Calculated properties

When Ba₂H₆Ru (Fm3̄m, cubic) is calculated with HSE06, the theoretical band gap is 3.23 eV.

We ran r²SCAN on F₆RaSn (R3̄, rhombohedral) (at p = 6 GPa) and found that its volume is 13.9 Å³/atom.